* first transition state in the aqueous cleavage of the Zn-O bond of Zn(OH)(H2O)2-OZn(OH)(H2O)2 (a cluster model of an oxide of In, Ga, Zn or Sn, such as IGZO or ITO) by HO2⁻ (keeping its O-O bond), 3 further explicit waters, etchant at 1 mol/L, a path on which the metal first binds the new group; at this point: Zn-O forms and H transfer: ωB97M-V/SMD//B3LYP-D4 Wiberg index of the scissile Zn–O bond to the leaving group 0.17, Wiberg index of the developing Zn···O bond 0.09